Simulation summary

## rhombohedral BaPd₂Si (R3̄m)
WC results
electronic density of states near the Fermi level (within about 0.2 eV): 0.593 states/eV per atom
average vF: 5.763 10⁵ m/s

## cubic NiAuIn (F4̄3m)
r2SCAN results
electronic density of states near the Fermi level (within about 0.2 eV): 0.527 states/eV per atom
average vF: 7.637 10⁵ m/s
ħω_p (directional average): 7.047 eV
bulk resistivity × MFP, directional mean: 8.135 10⁻¹⁶ Ω m²

## orthorhombic VTa₂NbC₄ (Pmmm)
SG4 results
electronic density of states near the Fermi level (within about 0.2 eV): 0.404 states/eV per atom

## hexagonal Mg₃In (P6₃/mmc)
vdW-DF-cx results
electronic density of states near the Fermi level (within about 0.2 eV): 0.422 states/eV per atom